Simulation summary

With r²SCAN, we obtain for the (11-1) surface of Ca7Mg16BeF48 in Pm a surface energy per unit area of 0.7 J m-2. Calculations on ordered K0.5Na0.5GaTi2O6 in P21/m, monoclinic with r²SCAN yield a net spin moment of 0.0 μB per atom. Calculations on MnF2 in Fm-3m with HSE06 yield a calculated direct band gap of 5.31 eV. When MnF2 (rutile, P42/mnm) is measured, the band gap is 9.0 eV. Calculations on Co3Ir in P63/mmc, hexagonal with r²SCAN yield an E_f of 0.0 eV atom⁻¹. Calculations on Hf3Nb2Sb3 in P4/nmm, tetragonal with r²SCAN, for its lowest face yield a surface energy of 0.52 J m-2 and a work function of 4.16 eV. Calculations on a Ga8Si48Te7(11-20) slab in R3m, rhombohedral with r²SCAN+D4 yield a surface energy per unit area of 1.4 J m-2. With r²SCAN, we obtain for the (10-13) surface of HfW7N12 in P-31m a surface energy per unit area of 2.1 J m-2. With r²SCAN+rVV10, we obtain for Sc2S3 in P21/m, monoclinic a calculated band gap Eg of 1.4 eV. Measurements on Sc2S3 (Fddd) find a band gap of 2.78 eV. Calculations on Ti3C2N in P-3m1, trigonal with r²SCAN yield a volume of 10 Å3/atom. With HSE06, we obtain for AgAsO3 in Pnn2, orthorhombic a calculated band gap Eg of 1.4 eV. With r²SCAN, we obtain for a NiCu2N(102) slab in P4/mmm, tetragonal a surface energy per unit area of 0.6 J m-2. Calculations on Ta2FeOsAl2 in Cmcm, orthorhombic with r²SCAN yield a volume of 15 Å3/atom. Calculations on a Cu2AuO4(13-1) slab in C2/c, monoclinic with r²SCAN+U+rVV10 yield a surface energy per unit area of 1.4 J m-2. With HSE06, we obtain for KScS2 in R-3m, rhombohedral a calculated direct band gap of 3.71 eV. Calculations on CsCu6O8 in Cmmm, orthorhombic with r²SCAN yield a net spin moment of 0.0 μB per atom. With r²SCAN+rVV10, we obtain for CdZn3Sn4N8 in P-4m2 a volume of 14 Å3/atom. Calculations on PdHf8Ti15O48 in Cm, monoclinic with r²SCAN yield a net spin moment of 0.0 μB per atom. With r²SCAN, we obtain for CoPt6 in P-3m1, trigonal (remark: the magnetic order is undecided) a net spin moment of 0.0 μB per atom. With HSE06, we obtain for CuNi3O7 in Cm, monoclinic a calculated band gap Eg of 2.4 eV. With r²SCAN+rVV10, we obtain for LaBN2 in R-3c, rhombohedral a calculated band gap Eg of 2.4 eV. With RPBE, we obtain for a CaOs2(0001) slab in P63/mmc, hexagonal (slab: large) an adsorption energy of atomic nitrogen at the GGA-RPBE level of -0.85 eV, an adsorption energy of atomic oxygen at the GGA-RPBE level of -1.12 eV and a nitrogen adsorption energy minus oxygen adsorption energy calculated with the RPBE functional of 0.27 eV. With r²SCAN+rVV10, we obtain for VS in P42/mcm a bulk modulus B of 90 GPa. Calculations on C15 TaCr2 with r²SCAN yield a crystal density of 11.55 g cm⁻³, an energy above the lowest-energy combination of other phases of 58 meV/atom, a cohesive energy (E_coh) of 4.89 eV atom⁻¹ and a total DOS at the Fermi energy of 0.81 per eV per atom. Measurements on TaCr2 (C14, P63/mmc) find a density of 11.2 g/cm³. Calculations on a TiSi(210) slab in P213, cubic with r²SCAN yield a surface energy per unit area of 1.3 J m-2.